Crystal & Theory & C-C distance in the transition state (breaking bond) [Å] & Magnitude of the transition state's imaginary frequency (rigid slab) [cm-1] & Net Bader charge on the adsorbate in the transition state [e] & Zero-point correction to the forward barrier [eV] \\
\hline
CHCHO* fragmentation step giving HCO* + CH* on an Ru(10-15) slab & rev-vdW-DF2 & 1.84 & 422 & -0.81 & -0.09 \\
dissociation step *CCCHCHCC → *CCHCHCC + *C on the (321) facet of Mo & rev-vdW-DF2 & 2.05 & 298 & -3.22 & -0.06 \\